At the DFT-r2SCAN level, SbFeCTe (space group Pmn21, #31) shows an electronic density of states near the Fermi level (within about 0.2 eV) of 0.565 states/eV per atom and a max. atomic spin moment ms of 2.623 μB. At the DFT-PBEsol level, Zn4Ni3 (space group C2/m, #12) shows an electronic density of states near the Fermi level (within about 0.2 eV) of 0.522 states/eV per atom. At the DFT-PBEsol level, WRuIr2 (space group Pmm2) (+2% uniaxial strain along [001], other dimensions held) shows an electronic density of states near the Fermi level (within about 0.2 eV) of 0.581 states/eV per atom, an average Fermi velocity of 5.024 10⁵ m/s, an E_strained − E_unstrained of 10.18 meV atom⁻¹ and a uniaxial stress σ (positive in tension) of 12.04 GPa. At the DFT-PBEsol level, Ru2N (space group R-3m, #166) (+3.6% shear strain between [0001] and [1-100]) shows an electronic density of states near the Fermi level (within about 0.2 eV) of 1.061 states/eV per atom and an average Fermi velocity of 4.304 10⁵ m/s. According to LDA (VWN), WSnSe4 (space group P2/m, #10) has an electronic density of states near the Fermi level (within about 0.2 eV) of 0.399 states/eV per atom. At the DFT-PBEsol level, Y2AgGa (space group P4/mmm) (at 6 GPa) shows an electronic density of states near the Fermi level (within about 0.2 eV) of 0.645 states/eV per atom. According to DFT-r2SCAN, Al2NiCo (space group P4/mmm, #123) (at 12 GPa) has an electronic density of states near the Fermi level (within about 0.2 eV) of 0.486 states/eV per atom and an average Fermi velocity of 4.187 10⁵ m/s. At the DFT-PBEsol level, rock-salt ZrN shows an electronic density of states near the Fermi level (within about 0.2 eV) of 0.326 states/eV per atom, a GH of 161.9 GPa, an aggregate Young's modulus Y (VRH) of 404.9 GPa, a single-crystal elastic constant C11 of 589.5 GPa, a single-crystal elastic constant C12 of 110.1 GPa and a single-crystal elastic constant C44 of 124.0 GPa. Experiment gives it a shear modulus of 157 GPa (cubic rocksalt), a Young's modulus of 510 GPa (fcc), a C11 of 471 GPa (rock salt), a C12 of 88 GPa (rock salt) and a C44 of 138 GPa (rock salt). According to revPBE+D3(BJ), GaB3N2P2 (space group Cm, #8) has an electronic density of states near the Fermi level (within about 0.2 eV) of 0.160 states/eV per atom. According to DFT-PBEsol, Pt3IrSi4 (space group Pm) has an electronic density of states near the Fermi level (within about 0.2 eV) of 0.245 states/eV per atom. According to DFT-PBEsol, BaMn2As2 (space group I4/mmm) (+1% biaxial strain in the (001) plane, other dimensions held) (remark: doubtful) has an electronic density of states near the Fermi level (within about 0.2 eV) of 0.169 states/eV per atom. According to DFT-PBE, CsCl-type CaTl (space group Pm-3m) (+1.12% shear strain between [001] and [110]) has an electronic density of states near the Fermi level (within about 0.2 eV) of 0.520 states/eV per atom, an average Fermi velocity of 8.949 10⁵ m/s, an E_strained − E_unstrained of 0.342 meV atom⁻¹ and a τ_shear of 0.322 GPa. At the DFT (LDA) level, Zr2NCl (space group P-6m2, #187) (on the lattice of Ti2NCl) shows an electronic density of states near the Fermi level (within about 0.2 eV) of 0.299 states/eV per atom and an average Fermi velocity of 4.693 10⁵ m/s. At the DFT-PBEsol level, NiAs-type AlP (space group P63/mmc, #194) (-0.5% biaxial strain in the (0001) plane) shows an electronic density of states near the Fermi level (within about 0.2 eV) of 0.175 states/eV per atom, an average Fermi velocity of 5.691 10⁵ m/s, an E_strained − E_unstrained of 0.590 meV atom⁻¹ and an average in-plane stress (tensile positive) of -1.237 GPa. At the DFT (LDA) level, AgCuAl4 (space group P4/mmm) shows an electronic density of states near the Fermi level (within about 0.2 eV) of 0.297 states/eV per atom. At the DFT-r2SCAN level, TiZrSe4 (space group I-4m2, #119) shows an electronic density of states near the Fermi level (within about 0.2 eV) of 0.146 states/eV per atom. According to DFT-PBEsol, RuWP2 (space group Pmn21, #31) (+1.5% shear strain between [100] and [001]) has an electronic density of states near the Fermi level (within about 0.2 eV) of 0.608 states/eV per atom, an E_strained − E_unstrained of 1.130 meV atom⁻¹ and a τ_shear of 1.774 GPa. At the DFT-PBE level, In4NAs3 (space group Pmm2, #25) (+2% biaxial strain in the (010) plane, other dimensions held) (remark: doubtful: the average over energy may be far from the value at the Fermi level itself, and can even change the other way) shows an electronic density of states near the Fermi level (within about 0.2 eV) of 0.044 states/eV per atom. According to DFT-PBE, PdNi3Ge4 (space group Pm, #6) has an electronic density of states near the Fermi level (within about 0.2 eV) of 0.318 states/eV per atom. At the DFT (LDA) level, TaNbAl6 (space group Cmmm) shows an electronic density of states near the Fermi level (within about 0.2 eV) of 0.137 states/eV per atom. At the SCAN level, NbBiSr2O6 (space group P4/mmm, #123) shows an electronic density of states near the Fermi level (within about 0.2 eV) of 0.129 states/eV per atom. According to DFT (LDA), InSbTe3 (space group C2/m) has an electronic density of states near the Fermi level (within about 0.2 eV) of 0.332 states/eV per atom. According to LDA (VWN), TaSTe (space group P-6m2, #187) has an electronic density of states near the Fermi level (within about 0.2 eV) of 1.108 states/eV per atom. At the DFT-PBEsol level, TiSi (space group Cmmm, #65) (+3% biaxial strain in the (100) plane) shows an electronic density of states near the Fermi level (within about 0.2 eV) of 0.600 states/eV per atom and an average in-plane stress (tensile positive) of 5.376 GPa. At the DFT-PBEsol level, Mn5S4Se (space group Cm) shows an electronic density of states near the Fermi level (within about 0.2 eV) of 0.620 states/eV per atom, a spin polarization near EF of -34.65 % and a max. atomic spin moment ms of 4.192 μB. According to WC, Ti4Si3Ge (space group P2/m, #10) (+1% biaxial strain in the (100) plane) has an electronic density of states near the Fermi level (within about 0.2 eV) of 0.532 states/eV per atom. According to optB86b-vdW, NiCo4Rh2 (space group Imm2, #44) has an electronic density of states near the Fermi level (within about 0.2 eV) of 1.384 states/eV per atom, a spin polarization near EF of -31.93 % and a max. atomic spin moment ms of 1.744 μB. According to DFT (LDA), Bi2Te (space group P4/nmm, #129) has an electronic density of states near the Fermi level (within about 0.2 eV) of 0.627 states/eV per atom. According to DFT-PBE, SnTiZn (space group P63/mmc, #194) has an electronic density of states near the Fermi level (within about 0.2 eV) of 0.795 states/eV per atom, a spin polarization near EF of 32.36 % and a max. atomic spin moment ms of 0.545 μB. At the DFT-PBEsol level, Ru4Rh (space group R-3m, #166) (remark: doubtful) shows an electronic density of states near the Fermi level (within about 0.2 eV) of 1.072 states/eV per atom. According to MS2, WNbS4 (space group P-6m2, #187) (+3.38% shear strain between [1-100] and [11-20]) has an electronic density of states near the Fermi level (within about 0.2 eV) of 0.417 states/eV per atom. At the PW91 level, TiVO4 (space group Cmmm) (+0.5% uniaxial strain along [001]) shows an electronic density of states near the Fermi level (within about 0.2 eV) of 0.491 states/eV per atom, a spin polarization near EF of 97.01 % and a max. atomic spin moment ms of 0.913 μB.